First-principles data

## CoNiCu3 in Cm
EAM (force field) results
bulk modulus B: 136 GPa

## Mg2Ir3Ga in R-3m, No. 166
DFT (PBEsol) results
bulk modulus B: 178 GPa

## NbAu2 in P6/mmm, No. 191
MACE-MPA-0 (machine-learned potential) results
bulk modulus B: 194 GPa

## ZrSO in Pnma, No. 62
PET-MAD-S 1.6+D3(BJ) (machine-learned potential) results
bulk modulus B: 108 GPa

## Fe2CoNi in P4/mmm, No. 123, keeping the Fe2NiPt lattice
SevenNet-0 (machine-learned potential) results
bulk modulus B: 106 GPa

## CaInSbSe in R3m, No. 160
SevenNet-l3i5 (machine-learned potential) results
bulk modulus B: 30 GPa

## ordered Hf0.5Ti0.5TaSi4 in P2, No. 3
PET-OMat-S (machine-learned potential) results
bulk modulus B: 159 GPa

## ordered LaLiHf0.5Zr0.5Pt2 in C222, No. 21
DFT (PBEsol) results
bulk modulus B: 105 GPa

## YbGa2Al2 in I4/mmm, No. 139
SevenNet-l3i5 (machine-learned potential) results
bulk modulus B: 55 GPa

## LaNbB4 in P6/mmm
r2SCAN meta-GGA results
bulk modulus B: 199 GPa

## ScTi2N3 in P-3m1, No. 164
PET-OMAD-S (machine-learned potential) results
bulk modulus B: 238 GPa

## Cs3In3P2 in R-3m
SevenNet-0 (machine-learned potential) results
remark: doubtful: it relaxed to a cell whose proportions differ from the given one's by over 8%
bulk modulus B: 16 GPa